| crystal | space group | system | method | remark | ΔEf [eV atom⁻¹] | measured |
|---|---|---|---|---|---|---|
| WSeS | #12 | - | r2SCAN+rVV10+SOC | doubtful: it includes the strain energy of another functional's geometry | -0.77 | - |
| SnZrTe4 | #12 | - | rVV10 | - | -0.44 | - |
| Sn2CuAu | #44 | - | PBEsol | - | -0.14 | - |
| TiZrSrBaO6 | #82 | - | PBE | - | -3.20 | - |
| Sn2Pb2SSe2Te | Pmmm | - | PET-OMat-S (machine-learned potential) | - | -0.44 | - |
| InAlCdTe4 | #82 | - | PBEsol+D3(BJ) | - | -0.29 | - |
| WNbTaS6 | #8 | - | r2SCAN+rVV10 | doubtful: it includes the strain energy of another functional's geometry | -1.19 | - |
| SnP | #164 | - | MACE-MPA-0 (machine-learned potential) | doubtful: it relaxed to a cell whose proportions differ from the given one's by over 8% | -0.01 | - |
| Si4SnGe3 | P-43m | - | PBEsol | - | 0.07 | - |
| Ta2C | R-3m | - | PBEsol | - | -0.52 | Ta2C (P-3m1): formation enthalpy -51 kcal/mol, or -0.737 eV/atom (298 K) |
| olivine-type MnLiAsO4 | - | - | PBE | not the ground state | -1.56 | - |
| LaSbTe | #129 | - | MACE-MPA-0 (machine-learned potential) | - | -1.31 | - |
| Sn2ZnPt | #164 | - | PBEsol | doubtful: it includes the strain energy of another functional's geometry | -0.28 | - |
| NaLiCu2O4 | P-1 | - | LDA | - | -1.30 | - |
| WNbGeSi3 | #38 | - | PBEsol | - | -0.42 | - |
| Zn3CdSe2Te2 | #35 | - | PBEsol | doubtful: it includes the strain energy of another functional's geometry | -0.48 | - |
| Co4Cu3Ag | P-6m2 | - | LDA | - | 0.27 | - |
| TlPbBr3 | Pnma | - | PBE | - | -1.01 | - |
| MoNbAs4 | #12 | - | PBEsol | doubtful: it includes the strain energy of another functional's geometry | -0.22 | - |
| RbSbF6 | #148 | - | r2SCAN+D3(BJ)-ATM | - | -2.81 | - |
| SnCuAgNi4Sb | #119 | - | PET-OMat-S (machine-learned potential) | - | -0.07 | - |
| TaSTe | #160 | two-dimensional (2D) nanosheet, 1 monolayer | MACE-MPA-0 (machine-learned potential) | doubtful: it includes the strain energy of another functional's geometry | -0.67 | - |
| Mn3S2Se | Immm | - | LDA | doubtful | -0.29 | - |
| NaS2 | #122 | - | SevenNet-0 (machine-learned potential) | - | -0.57 | formation enthalpy -49.2 kcal/mol (298 K) |